{"formula": "Rb2AuAgTe2", "sg": "C2/m", "case": "on the lattice of Rb2AuAgSe2", "xc": "PBEsol", "remark": "without LO-TO splitting", "highest zone-center phonon [cm⁻¹]": 239}
{"formula": "TiPd7", "sg": "I4/mmm", "xc": "PBEsol", "remark": "without LO-TO splitting", "highest zone-center phonon [cm⁻¹]": 230}
{"formula": "Sc2PtCuAl4", "sg": "Amm2", "xc": "PET-MAD-S 1.6 (machine-learned potential)", "remark": "without LO-TO splitting", "highest zone-center phonon [cm⁻¹]": 376}
{"formula": "K4Na2PAs", "sg": "P-6m2", "case": "on the lattice of K4Na2PSb", "xc": "PET-OMat-S (machine-learned potential)", "remark": "without LO-TO splitting", "highest zone-center phonon [cm⁻¹]": 144}
{"formula": "YRuIr", "sg": "Imma", "case": "-1.5% biaxial strain in the (001) plane", "xc": "PBEsol", "remark": "without LO-TO splitting", "highest zone-center phonon [cm⁻¹]": 253}
{"formula": "Ca2PtPd", "sg": "P4/mmm", "xc": "HSE06", "remark": "without LO-TO splitting", "highest zone-center phonon [cm⁻¹]": 283}
{"formula": "MnCrAl", "sg": "P4/nmm", "xc": "PET-OMat-S (machine-learned potential)", "remark": "without LO-TO splitting", "highest zone-center phonon [cm⁻¹]": 374}
{"formula": "zinc-blende cadmium selenide", "case": "-2% biaxial strain in the (110) plane", "xc": "bond-order (force field)", "remark": "without LO-TO splitting", "highest zone-center phonon [cm⁻¹]": 234, "expt.": "unstrained CdSe (zincblende, F-43m): zone-centre TO phonon 169 cm⁻¹ (300 K)"}